- CH3C(O)CHC(CH2)O(ads) on Mo(321): rev-vdW-DF2 closest C(ads)–Mo(surf) contact 2.26 Å, closest O(ads)–Mo(surf) contact 2.06 Å, d_max(C-C) within the adsorbate 1.51 Å, longest intra-adsorbate C-O bond length 1.42 Å